Computed values

Zr5CuPb3 [P63/mcm, #193] was studied in GGA-PBEsol, where its line resistivity at 8 nm linewidth and 300 K (square cross-section, spin-orbit effects included) equals 42.9 μΩ-cm.